First-principles data

When the reaction O-H* + SnBr4 → O-SnBr3* + HBr (first ligand exchange) on α-cristobalite SiO₂(101) slab with 4.9 single Si–OH groups per square nanometer of surface (in-plane supercell area of 1.63 nm²) is calculated with HSE06-D3(BJ)//r²SCAN+rVV10, the calculated initial band gap E_g of the thin slab with its surface states is 7.75 eV, the E_HOMO − E_vac of the slab before the reaction step is -9.20 eV, the lowest unoccupied energy level of the starting slab with respect to vacuum is -1.44 eV, the calculated thin-slab band gap including surface states after the reaction and removal of any gaseous product is 4.88 eV, the highest occupied level of the slab relative to the vacuum level after the reaction and removal of any gaseous product is -8.56 eV and the E_LUMO of the reacted slab vs. vacuum (any gas-phase product removed) is -3.69 eV.